Simulation summary

Within r2SCAN meta-GGA, K2GeBr4 (C2/m, monoclinic) is found to have a lowest optical phonon at the zone centre (negative if imaginary) of -71.62 cm⁻¹.

Within HSE06 hybrid DFT, CsRbLi4BiSb (Pmm2, orthorhombic) (under 4 GPa) is found to have a lowest optical phonon at the zone centre (negative if imaginary) of 47.27 cm⁻¹.